Crystal & Symmetry & Case & Theory & Remark & Result \\
\hline
β-tridymite O$_{2}$Si & #194 & (10$\bar{1}$0) biaxial strain, ε = +1.6% & r²SCAN & doubtful & reciprocal of the direction-averaged inverse hole effective mass 1.450 mₑ; E$_{strained}$ − E$_{unstrained}$ 6.348 meV/atom \\
tetragonal AsGa$_{2}$P & #115 & +1% biaxial strain parallel to (100), zero out-of-plane strain & PBE & - & reciprocal of the direction-averaged inverse hole effective mass 0.096 mₑ; E$_{strained}$ − E$_{unstrained}$ 2.313 meV/atom; average of the two in-plane principal stresses (tension taken as positive) 1.663 GPa \\
tetragonal GeO$_{4}$Zr & #119 & at 4 GPa & PBE & - & reciprocal of the direction-averaged inverse hole effective mass 4.822 mₑ \\
tetragonal ClCsIRb & #99 & (001) biaxial strain, ε = -3.6% & optB88-vdW & doubtful & reciprocal of the direction-averaged inverse hole effective mass 1.140 mₑ \\
Rb2TaNbO6 & Pmm2 & - & PBEsol & doubtful & reciprocal of the direction-averaged inverse hole effective mass 1.456 mₑ \\
trigonal cadmium zinc selenide (CdZnSe$_{2}$) & #156 & in the CdZnS$_{2}$ lattice & LDA & - & reciprocal of the direction-averaged inverse hole effective mass 0.256 mₑ \\
tetragonal lithium vanadium niobium oxide (Li$_{2}$VNbO$_{6}$) & #83 & - & PBEsol & - & reciprocal of the direction-averaged inverse hole effective mass 1.792 mₑ; G$_{VRH}$ 106.8 GPa; Young's modulus (Voigt–Reuss–Hill average) 261.9 GPa; C$_{11}$ 259.9 GPa; C$_{12}$ 107.6 GPa \\
AgScF4 & R-3m & on the lattice of NaScF4 & PBE & doubtful & reciprocal of the direction-averaged inverse hole effective mass 3.487 mₑ \\